compound  symmetry  case  theory  result
(010)-oriented orthorhombic Ti3AlO surface  No. 63  -  r2SCAN  specific surface energy 2.0 J m-2
stannite Cu2ZnSiTe4  I-42m  -  Boltzmann equation in r2SCAN  off-diagonal fraction κOD/κL at room temperature (BTE, r2SCAN) 1.38 %; ratio of largest to smallest principal lattice thermal conductivity at room temperature from the phonon Boltzmann equation at the r²SCAN level 1.26; κ_lat along the lowest-conductivity axis (T = 300 K, BTE, r²SCAN) 7.30 W/m·K; r2SCAN BTE mode-averaged phonon linewidth normalized by frequency at room temperature 1.02 %; average κL (r2SCAN, 300 K) 8.6 W/m·K
hexagonal TaTe2 (tantalum(IV) telluride)  No. 186  -  vdW-DF3-opt2  net magnetization 0.0 Bohr magnetons per atom
Mg2MnPd6  P42/mnm  (201) surface  r2SCAN  specific surface energy 1.5 J m-2
cubic SrIn5O8  No. 216  -  r2SCAN  formation energy from the elements -1.9 eV atom⁻¹
tetragonal MgIn2Ge2  No. 127  -  r2SCAN+rVV10, with independent particles  film k at 193 nm 2.10; film refractive index at 193 nm 0.33
(100)-oriented half-Heusler TaCoSn surface  No. 216  non-spin-polarized  r2SCAN  specific surface energy 2.5 J m-2
Cu2MgO4  I41/amd  no spin  r2SCAN+U  shear modulus of elasticity 28.5 GPa; Young modulus 76.9 GPa